RPBE//rev-vdW-DF2 run on loss of one H atom from adsorbed SiHN(CH3)2 to the surface, forming SiN(CH3)2* and H*, on Si-terminated MoSi2(112) in the tetragonal phase (remark: not checked against measurements; the surface itself rearranges) finished: energy of reaction with all species adsorbed separately = 0.01 eV
RPBE//r2SCAN+rVV10 run on Re(0001) whose terrace holds 1.0 F atoms per nm², etch step *ReF4 + *F → ReF5(g) (the Re is an adatom, and takes F from the terrace), 1.05 nm² surface cell (remark: not checked against measurements) finished: reaction energy to the adsorbed products, before desorption = 0.68 eV, E_rxn to the adsorbed product (lowest-energy configuration found) = 0.34 eV
RPBE//rev-vdW-DF2 run on the reaction Mo(N(CH3)2)2* + H* → Mo(N(CH3)2)* + HN(CH3)2* on Mo(111) (remark: this method puts whole depositions too far uphill) finished: energy of reaction with all species adsorbed separately = 0.46 eV
RPBE//rev-vdW-DF2 run on reaction MoCp2* + H* → Mo(Cp)* + CpH* on Si-terminated Mo3Si(110) (remark: this method puts whole depositions too far uphill) finished: energy of reaction with all species adsorbed separately = -1.71 eV
r2SCAN+rVV10//rev-vdW-DF2 run on the reaction cyclo[C(C(C)(CH3))CCHC(CH3)(O)CHCH]* → cyclo[C(C(C)(CH2))CCHC(CH3)(O)CHCH]* + H* on Ru(10-11) (remark: not checked against measurements) finished: energy of reaction with all species adsorbed separately = -0.28 eV
r2SCAN+rVV10 run on dimerized Si(100)-(2×1) with one terminal Si-F bond per dimer atom, etch step (*Si)2(*SiF)SiF + HF(g) → (*Si)(*SiF)SiF2 + *SiH (HF breaking the Si-Si back bond; doped with As; As in place of a subsurface Si, two bonds from the site), 1.18 nm² surface cell (remark: not checked against measurements; a state is metallic, and so sensitive to the k-mesh; for very heavy doping, and the dopant's effect is uncertain by about 0.1 eV) finished: E(product) − E(separated reactants) = -0.77 eV
optB88-vdW//rev-vdW-DF2 run on elementary step AlCl3* + ScBr3* → AlBrCl3* + ScBr2* on Al/Sc-terminated Al3Sc(111) (remark: this method puts whole depositions too far uphill) finished: energy of reaction with all species adsorbed separately = 1.31 eV
rev-vdW-DF2//r2SCAN+rVV10 run on a-SiO2 slab with 4.1 surface OH per nm², reaction benzaldehyde → C7H6O* (in which the surface's O-Si bond parts), 1.45 nm² supercell (remark: not checked against measurements; one patch of a glass that a learned potential made; the slab has a lower form) finished: reaction energy with the products still adsorbed, referenced to the separated reactants = -1.21 eV
RPBE//rev-vdW-DF2 run on the reaction NH3* → NH2* + H* on Al/Ir-terminated IrAl(110) (remark: not checked against measurements) finished: energy of reaction with all species adsorbed separately = -0.05 eV
rev-vdW-DF2 run on reaction Mo(N(CH3)2)2* + H* → Mo(N(CH3)2)* + HN(CH3)2* on Mo/N-terminated β-Mo2N(001) (remark: this method puts whole depositions too far uphill) finished: energy of reaction with all species adsorbed separately = 0.99 eV
RPBE//r2SCAN+rVV10 run on Co(0001) whose terrace holds 4.8 Br atoms per nm², etch step *CoBr + *Br → CoBr2(g) (the Co is an adatom, and takes Br from the terrace), 0.84 nm² surface cell (remark: not checked against measurements) finished: E_rxn to the adsorbed product (lowest-energy configuration found) = -0.05 eV
optB88-vdW//rev-vdW-DF2 run on the reaction Co(CH3CH(CH3)NCHCNCH(CH3)CH3)* → Co* + CH3CH(CH3)NCHCNCH(CH3)CH3* on Co/Si-terminated CoSi(100) (remark: this method puts whole depositions too far uphill) finished: energy of reaction with all species adsorbed separately = 0.55 eV
rev-vdW-DF2 run on surface reaction CO2_ads → CO_ads + O_ads on Rh(211) with 15.0 × 10¹⁴ cm⁻² of preadsorbed O, surface cell area 1.07 nm² (remark: not checked against measurements; the surface itself rearranges; an adsorbed state may be short-lived; the search may have missed a lower arrangement of the layer) finished: energy of reaction with all species adsorbed separately = 1.92 eV
r2SCAN+rVV10//rev-vdW-DF2 run on the reaction NH* + O* → OH* + N* on Si-terminated C54-TiSi2(111) (remark: not checked against measurements) finished: energy of reaction with all species adsorbed separately = 0.38 eV
RPBE//rev-vdW-DF2 run on the reaction SiCl3CH3* → SiCl2CH3* + Cl* on Si-terminated IrSi(011) (axes b < a < c) (remark: not checked against measurements) finished: energy of reaction with all species adsorbed separately = -1.20 eV
optB88-vdW//rev-vdW-DF2 run on SiH2I_ads → SiHI_ads + H_ads on silicon-terminated NiSi2(111) (remark: not checked against measurements) finished: energy of reaction with all species adsorbed separately = 0.17 eV
RPBE//rev-vdW-DF2 run on reaction Al(C2H5)2(EtCp)* → Al(C2H5)2* + (EtCp)* on Al-terminated RuAl(100) (remark: this method puts whole depositions too far uphill) finished: energy of reaction with all species adsorbed separately = -0.33 eV
r2SCAN+rVV10//rev-vdW-DF2 run on Al(CH3)2BrCl_ads → Al(CH3)2Cl_ads + Br_ads on aluminum-terminated Al3Ta(110) (remark: this method puts whole depositions too far uphill) finished: energy of reaction with all species adsorbed separately = -0.41 eV
r2SCAN+rVV10 run on amorphous Ta2O5 with an areal OH density of 4.7 groups/nm², reaction O-H* + AlMe2Cl → O-AlMeCl* + CH4 (first ligand exchange), 1.27 nm² surface cell (remark: not checked against measurements; one patch of a glass that a learned potential made) finished: overall reaction energy, from separated reactants to separated products = -3.04 eV, E_rxn at the most stable site found (separated products vs. separated reactants) = -3.46 eV, reaction energy to the adsorbed product state, referenced to the separated reactants, before desorption = -2.34 eV
r2SCAN on r2SCAN+rVV10 geometries run on Si52N56H16 supercell representing Si-rich amorphous SiN:H with 13 at% H, reaction Si-Si + H2O → Si-OH + H-Si of one molecule with one Si-Si bond, at one 2.6 Å Si–Si bond selected for a low-lying TS, attacked centre linked to 2 N and 2 Si, leaving centre to 1 N and 3 Si with its back bonds at 109°, 112° and 126° to that bond (remark: the same calculation in r2SCAN+rVV10 missed its lab check on reaction energies; the glass is a bond-switching model) finished: ΔE_r with respect to the isolated gas molecule and the empty glass host (exothermic if < 0) = -1.01 eV
rev-vdW-DF2 run on reaction NiCp(NO)* → Ni(Cp)* + NO* on Ni/Si-terminated NiSi(010) (axes b < a < c) (remark: this method puts whole depositions too far uphill) finished: energy of reaction with all species adsorbed separately = -0.76 eV
PBE0-D3(BJ) on r2SCAN+rVV10 geometries run on amorphous SiO2 network averaging 1/6 OH group per Si atom (model stoichiometry Si36O75H6), reaction Si-O + HF → Si-F + H-O of one molecule with one Si-O bond, site selected for a low-lying product state, Si–O distance 1.62 Å, first shell of 4 O for the attacked Si and 2 Si for the leaving O, Si–O–Si = 138° (remark: the same calculation in r2SCAN+rVV10 missed its lab check on reaction energies; the glass is a bond-switching model) finished: ΔE_r with respect to the isolated gas molecule and the empty glass host (exothermic if < 0) = -0.69 eV
rev-vdW-DF2 run on the reaction Al(CH3CH(CH2)CH3)2(Me-amd)* → Al(CH3CH(CH2)CH3)2* + Me-amd* on Al/Ni-terminated NiAl(110), Me-amd: N,N'-dimethylacetamidinate (remark: this method puts whole depositions too far uphill) finished: energy of reaction with all species adsorbed separately = -0.05 eV
optB88-vdW//rev-vdW-DF2 run on AlCl₂F(ads) → AlCl₂(ads) + F(ads) on Al-terminated Al₃Ti(110) (remark: this method puts whole depositions too far uphill) finished: energy of reaction with all species adsorbed separately = 0.46 eV